Calculated properties

hexagonal CoAlNb [P6₃/mmc, no. 194] | HSE12 (remark: doubtful: a missing or small moment may come from starting with too little spin, or none) | density of electronic states g(E) within roughly 0.2 eV on either side of the Fermi level: 0.314 states/eV per atom
hcp palladium [P6₃/mmc, no. 194] | DFT (r2SCAN) (remark: without LO-TO splitting) | highest phonon wavenumber at q = 0 (without LO–TO splitting): 213 1/cm
tetragonal ZrLa₂O₂ [I4/mmm, no. 139] | hybrid DFT (HSE06) | volume: 26 A^3/atom
monoclinic La₄SbP₂S [P2/m, no. 10] | hybrid DFT (HSE06) | lowest q = 0 optical phonon frequency ν_opt (minus sign if imaginary): 78.44 1/cm